{"formula": "HfZr2TiS4O4", "sg": "C2", "xc": "CAM-B3LYP", "remark": "doubtful: it includes the strain energy of another functional's geometry", "mixing energy relative to HfZr2TiO8 and HfZr2TiS8 in the C222 structure [meV/atom]": 208.8}